First-principles data

atomic F adsorbed on Si(100)-(2×1), with one H on each dimer atom (coverage 0.85 per nm²) was studied in ωB97M-V//r²SCAN+rVV10 (remark: not checked against measurements; a bond of the surface opens), where its electronic adsorption energy ΔE_ads, exothermic negative equals -3.64 eV and its adsorption energy referenced to half a gas-phase F2 molecule equals -2.82 eV.
the aqueous conversion of [Sc(OH)2(H2O)4]⁺ (octahedral, singlet) to [Sc(OH)2(H2O)5]⁺ (pentagonal bipyramidal, singlet) (atom balance closed with H2O(liq)) was studied in LC-ωPBE-D3(BJ)/SMD//B3LYP-D4 with no outer waters (remark: not checked against measurements; a structure keeps a stray imaginary mode), where its standard free energy change ΔG° at 25 °C equals 29.2 kJ/mol.
The reaction O-H* + HfCp(NMe2)3 → O-Hf(C5H5)(NMe2)2* + HNMe2 (first ligand exchange) on OH-terminated amorphous Ta2O5 (4.7 OH nm⁻²) (computational cell spanning 1.27 nm^2) was studied in rev-vdW-DF2//r²SCAN+rVV10 (remark: r2SCAN+rVV10 missed its lab check on barriers; no saddle was found; one patch of a glass that a learned potential made; the barrier from the intact adsorbed state is unknown), where its overall activation energy (maximum energy increase from any state to any later state, including desorption) equals 0.86 eV.
Within transition-state theory on CCSD(T)//PBE0-D3(BJ), the gas-phase reaction IrBr3 + NH3 → IrBr2(NH2) + HBr (remark: not checked against measurements; a ground state's spin is unsure; the program warned about an electronic state; the products need a change of spin; the barrier from the reactants' complex may be much higher) is found to have a log10 of the pseudo-first-order rate constant in s⁻¹ at 100 Pa of co-reactant and 200 °C of 2.8, a log10 of the pseudo-first-order rate constant in s⁻¹ at 100 Pa of co-reactant and 300 °C of 2.8 and a log10 of the pseudo-first-order rate constant in s⁻¹ at 100 Pa of co-reactant and 400 °C of 2.9.
Within HSE06 + Boltzmann transport with a constant mean free path, MgP4Rh6 [P-6m2] (at the r2SCAN equilibrium geometry) (remark: the same calculation in r2SCAN missed its lab check; the mean Hall coefficient's sign depends on the scattering that is assumed) is found to have a n_H(295 K) from the magnitude of the mean Hall coefficient of 3.68 ×10²² cm⁻³ and a Hall mobility per nm of mean free path at 295 K of 0.633 cm²/(V s).
Within r²SCAN+rVV10//rev-vdW-DF2, Ru(chd)(CO)3 adsorbed on Ru(0001) precovered with 7.5 NH per nm² (1.59 nm² cell, chd: 1,3-cyclohexadiene) (remark: the same calculation in rev-vdW-DF2 missed its lab check on clean surfaces) is found to have an adsorbate binding energy (negative = attractive) of -3.60 eV and a change in E_ads with respect to the pristine surface (positive = less strongly bound) of 0.79 eV.
antipolar orthorhombic Pbca ZrO2 with a barium cation fraction of 3.12% and a compensating oxygen-vacancy concentration of 1.56% of O sites (lattice-matched to the polar phase's (111) plane under +2% biaxial strain, own minimum-energy orientation, cation disorder from a single Zr31BaO63 SQS) was studied in PBEsol (remark: not checked against measurements), where its shortest pseudocubic lattice parameter equals 5.089 Å, its intermediate-length cell edge in the pseudocubic setting equals 5.140 Å and its pseudocubic long-axis length equals 5.315 Å.
Al at an interstitial site in c-In2O3 (defect charge of +3) was studied in r2SCAN, where its minimum principal value of the onsite force-constant tensor Φ_ii of the aluminum atom equals 28.0 eV/Å², its middle eigenvalue of the on-site force-constant matrix of Al equals 32.3 eV/Å² and its maximum principal value of the onsite force-constant tensor Φ_ii of the aluminum atom equals 34.2 eV/Å².